Calculated properties

AM05 gives Mo3Ru4Al (No. 65) (with the lattice vectors of Ta3Ru4Al) a calculated E_gap of 0.0 eV.
HSE06+D3 gives alpha-O (C2/m) (at 4.5 GPa) a net spin moment of 1.0 μB per atom.
GGA-PBEsol predicts that w-boron arsenide (under biaxial strain of +0.5% in the (10-10) plane) has a calculated E_gap of 0.9 eV. When unstrained BAs (zincblende, F-43m) is measured, the band gap is 1.82 eV.
r²SCAN gives LaAgMo2O8 (silver lanthanum molybdate) (No. 82) (under biaxial strain of +3% in the (001) plane) a relative change in the (001) interplanar spacing of -2.765 %.
PBEsol+DMFT gives Ti2Co (No. 139) a maximum long-time d-shell magnetic moment in the paramagnetic phase of 0.345 μ_B, a largest instantaneous d-shell magnetic moment of 1.652 μ_B and a m*/m_band of 1.442.
r²SCAN predicts that Pb2SnS2Te (No. 164) (6 GPa) (remark: without LO-TO splitting) has a highest Γ-point phonon frequency of 241 1/cm.
GGA-PBEsol gives Ba5V4O15 (No. 164) a directionally averaged hole effective mass (harmonic mean) of 1.241 m_0, an isotropic shear modulus μ (Hill approximation) of 39.79 GPa, an E_Hill of 106.8 GPa, an elastic stiffness c11 of 220.4 GPa and an elastic stiffness c12 of 83.05 GPa.
GGA-PBEsol gives Ca2BiSbO6 (No. 148) (2 GPa) a calculated E_gap of 2.6 eV.
r²SCAN predicts that Ga3Bi3TeSe5 (Cm) has a formation energy from the elements of -0.3 eV atom⁻¹.
r²SCAN+rVV10 gives W2TiMoSe8 (Pmm2) (+1.5% shear strain between [010] and [100]) a density of states within about 0.4 eV of the Fermi energy of 0.293 states/eV per atom, a ΔE vs. the undeformed cell of 0.192 meV atom⁻¹ and a shear stress τ of 0.195 GPa.
HSE predicts that La2Fe2AlSiC (No. 8) has a longitudinal wave velocity of the polycrystalline aggregate of 5.123 km s⁻¹, a polycrystalline transverse sound velocity of 2.974 km s⁻¹ and a Debye temperature from elastic constants of 374.4 K.
rVV10 predicts that AsS5F (No. 1) has an electron effective mass m* of 0.78 m_0.
GGA-PBEsol predicts that BiAlO2S (No. 99) (remark: without LO-TO splitting) has a highest Γ-point phonon frequency of 572 1/cm.
PET-MAD-S 1.6 (machine-learned potential) gives TaNb2Mo3 (No. 123) an elastic stiffness c44 of 54.82 GPa, a VRH Poisson's ratio of 0.316, a longitudinal wave velocity of the polycrystalline aggregate of 4.828 km s⁻¹, a polycrystalline transverse sound velocity of 2.506 km s⁻¹ and a Debye temperature from elastic constants of 325.9 K.
r²SCAN gives Ga5AlSb6 (No. 156) a crystallographic density Dx of 5.291 g/cm^3, an avg. NN distance rNN of 2.655 Å, an a of 4.344 Å, a lattice parameter c of 21.25 Å and an average distance from the Sb site to its 4 nearest neighbors of 2.659 Å.
PET-OMAD-S (machine-learned potential) predicts that RuIr2 (P-3m1) has a formation energy from the elements of 0.0 eV atom⁻¹.